Simulation summary

1. Al2PN in I-42d: r2SCAN B_0 136 GPa
2. InGaAl5Sb6As in P1: r2SCAN B_0 56 GPa
3. FeCoAs2 in Pmn21: r2SCAN B_0 125 GPa
4. gallium(III) antimonide in Pbcm: r2SCAN+rVV10 B_0 41 GPa; vs lab value: GaSb (zincblende, F-43m): bulk modulus 58 GPa (low-temperature limit)
5. ZnAlSbTe in P3m1: r2SCAN+rVV10 B_0 54 GPa
6. orthorhombic silver metaniobate in Pbcm: r2SCAN B_0 147 GPa
7. La4Se4I in I4/m: r2SCAN+rVV10 B_0 51 GPa
8. Ca3Mg6Ge2Si3 in P63/m: r2SCAN B_0 55 GPa
9. magnesium orthostannate in Cmmm: r2SCAN B_0 114 GPa
10. TlBaMg3V3O12 in C2/c: r2SCAN B_0 100 GPa
11. LiCu2TaTe4 in P-42m: r2SCAN+rVV10 B_0 23 GPa
12. Ag3PSe4 in C2: r2SCAN+rVV10 B_0 43 GPa